Calculated properties

1. single-layer GeS with the SnS-type structure, at +4% biaxial strain, uniform polarization reversal at fixed lattice: r2SCAN+rVV10 (remark: not checked against measurements) E_barrier (polarization switching) 671.67 meV per 4-atom cell